With DFT-r2SCAN, we obtain for the B_C–H complex near the interface between SiO2 and the polar faces of 4H-SiC (at a depth of 1.3 Å in 4H-SiC, measured from interface 1 between its Si face (0001) and SiO2) (remark: one site in one model; includes a wider rearrangement of the stack; its depth differs with its charge; not checked against measurements) a binding energy (positive if bound) relative to a free H atom (charge +1 before and after) of 4.34 eV. Calculations on a V_N–H complex near the Si3N4/polar GaN interface (interface 2 between GaN (N face, (000-1)) and amorphous Si3N4, 1.4 Å into the Si3N4) with HISS (remark: one site in one model; the passivant doesn't stay bonded at the defect; not checked against measurements) yield a binding energy (positive if bound) relative to a free H atom (charge +1 before and after) of 1.37 eV. With DFT-r2SCAN, we obtain for defect complex of an oxygen vacancy and an added hydrogen atom near the a-SiO2/a-InGaZnO4 heterointerface (5.6 Å from interface 2 on the amorphous SiO2 side) (remark: one site in one model; the passivant doesn't stay bonded at the defect; its depth differs with its charge; not checked against measurements) a binding energy (positive if bound) relative to a free H atom (charge +2 before and after) of 1.68 eV. Calculations on a near-interface Ga dangling bond (three N neighbours) with an extra H, Si3N4 on polar-face Al0.25Ga0.75N (0.6 Å inside Al0.25Ga0.75N from interface 1, where its (0001) metal face meets Si3N4) with HISS (remark: one site in one model; a lower structure may be missing; a form with H as a separate proton is probably lower; not checked against measurements) yield a binding energy (positive if bound) relative to a free H atom (charge 0 before and after) of 3.57 eV and a binding energy (positive if bound) relative to a free H atom (Fermi level at the VBM of Al0.25Ga0.75N) of 0.20 eV.